Computed values

| crystal | symmetry | case | functional | remark | result | experimental value |
|---|---|---|---|---|---|---|
| Mg2 Sc2 Zr1 | - | (001)-cut slab, ca. 11 Å thick, in the ordered crystal's own setting, outermost Mg sites occupied by Li | vdW-DF-cx | - | DOS within ~0.2 eV of E_F 0.952 states/eV per atom | - |
| O4 Tm1 V1 (001) | I41/a | 5.5 Å thick film | DFT-PBEsol | - | E_surf 0.69 J m-2 | - |
| cubic SrTiO3 | Pm-3m | - | GW (G₀W₀@HSE06) | - | calculated largest energy gap near the Fermi level 3.234 eV; calculated energy gap between occupied and unoccupied states 3.234 eV | band gap = 3.3 eV (cubic perovskite, indirect, approximate) |
| Br1 Li1 | - | (11-20)-cut slab, approximately 8 Å thick, with Cl on the outermost Br sites | DFT-HSE06 | - | calculated lowest direct bandgap 6.435 eV | - |
| Ba1 Ca1 La1 | P4/nmm | - | DFT (LDA) | doubtful: it includes the strain energy of another functional's geometry | heat of formation 0.11 eV per atom | - |
| Au1 Ca3 Ge2 In3 | P-62m | - | DFT-PBEsol | - | calculated E_gap 0.00 eV | - |
| Cu2 Gd1 In1 (110) | Fm-3m | 4.6 Å thick film | DFT-PBEsol | - | total magnetic moment per atom 1.80 μB/atom | - |
| Si35C33O2 | P3 | far pair | DFT (LDA) | doubtful | calculated energy gap between occupied and unoccupied states 0.000 eV | - |
| ordered In0.25Al0.75P0.625As0.375 | P3m1 | - | RS-DDH | - | calculated largest energy gap near the Fermi level 1.509 eV; calculated energy gap between occupied and unoccupied states 1.509 eV | - |
| Ga1 In1 La1 Y1 | - | (110)-cut slab, approximately 8 Å thick, with Sn on the outermost In sites | rev-vdW-DF2 | - | DOS within ~0.2 eV of E_F 0.822 states/eV per atom | - |
| Hf1 Se8 Ta1 Ti1 Zr1 | P2/m | - | rVV10 | - | heat of formation -1.08 eV per atom | - |
| Co5 Cr1 Ga4 (110) | P4/mmm | 8.0 Å thick film | DFT-PBEsol | - | DOS within ~0.2 eV of E_F 0.903 states/eV per atom; spin polarization P close to the Fermi level 36.19 %; largest single-site spin moment (m_max) 1.954 μ_B | - |
| La1 Mg2 | P63/mmc | substitutional Al on the Mg site (Al(Mg)) (site 1 of 2), 1/24 substitution | DFT-r2SCAN | - | DOS within ~0.4 eV of E_F 0.953 states/eV per atom | - |
| Hf1 N3 Y2 | P-3m1 | - | SevenNet-l3i5 (machine-learned potential) | - | single-crystal elastic constant C44 109.5 GPa; Voigt-Reuss-Hill Poisson ratio ν_VRH 0.272; polycrystalline longitudinal sound velocity 6.433 km s⁻¹; v_t (polycrystal) 3.600 km s⁻¹; θ_D^el 500.5 K | - |
| As2 Ge1 La4 | I-42d | substitutional Si on the Ge site (Si(Ge)), 1/4 substitution | DFT-r2SCAN | - | substitutional energy 0.44 eV | - |
| PdSe2 | Pa-3 | Al substituting for Pd, 1 in 8 | DFT (LDA) | doubtful: it includes the strain energy of another functional's geometry | substitutional energy -0.47 eV | - |
| ordered AlAs0.5Sb0.5 (010) | Pmc21 | 7.2 Å thick film | DFT-HSE06 | - | calculated lowest direct bandgap 1.300 eV | - |
| As2 W1 | C2/m | neutral interstitial K (K(i)), supercell size: 36 atoms | r²SCAN+rVV10 | - | DOS within ~0.4 eV of E_F 0.389 states/eV per atom | - |
| Ga1 Mg1 Ni1 Sr1 (11-20) | R3m | 4.2 Å thick film | HSE12s | - | WF 3.22 eV | - |
| BaMg6Ag2 | P4/mmm | neutral Ag vacancy, 36-atom cell, from the pure elements | DFT-r2SCAN | - | formation energy E_f 0.89 eV | - |
| Hf2CuSi4 | Cmcm | (001) surface, 5.5 Å film | DFT (LDA) | doubtful: it includes the strain energy of another functional's geometry | E_surf 2.30 J m-2 | - |
| LaTaO4 | I41/a | - | rMS-RPBEl | doubtful: it includes the strain energy of another functional's geometry | heat of formation -3.08 eV per atom | - |
| Ag3 Au1 La2 Y6 | I4mm | - | MACE-MPA-0 (machine-learned potential) | - | volume per atom 27.7 A^3/atom | - |
| Pt1 S1 Se2 Y4 | P2/m | substitutional La on the Y site (La(Y)) (next to 2 Pt, 1 S and 3 Se), 1/16 substitution | rev-vdW-DF2 | doubtful: it includes the strain energy of another functional's geometry | substitutional energy 0.12 eV | - |
| Ca1 Rh1 Si1 (100) | P4/nmm | 4.1 Å thick film | mBEEF | - | WF 3.38 eV | - |
| Cr1 Rh5 | P-62m | - | MACE-MPA-0 (machine-learned potential) | - | G_Hill 125.4 GPa; Hill-averaged Young's modulus 323.9 GPa; single-crystal elastic constant C11 484.4 GPa; single-crystal elastic constant C12 187.0 GPa; single-crystal elastic constant C13 154.1 GPa; single-crystal elastic constant C33 391.9 GPa | - |
| Cr5 P4 | I4/m | substitutional Fe on the Cr site (Fe(Cr)) (12-fold site), 1/15 substitution | PBEsol+DMFT | - | largest long-lived d-shell local moment in the paramagnetic state 1.188 μ_B; maximum instantaneous local moment of a d shell 2.033 μ_B | - |
| CmO2 | Fm-3m | - | PBEsol+SOC | - | largest single-site spin moment (m_max) 5.683 μ_B; magnitude of the largest atomic orbital magnetic moment 0.568 μ_B | - |
| Cu1 Ga1 Y2 (110) | P4/mmm | 9.7 Å thick film | r²SCAN+SOC | - | WF 3.48 eV | - |
| Pd7In | Fm-3m | - | r²SCAN+SOC | - | DOS within ~0.4 eV of E_F 1.131 states/eV per atom | - |
| LaCoC | P21/c | (010) surface, 9.3 Å film | DFT (LDA) | - | WF 2.83 eV | - |
| Fe5 Ir1 (101) | P4/mmm | 10.7 Å thick film | HISS | doubtful: it includes the strain energy of another functional's geometry | E_surf 1.97 J m-2 | - |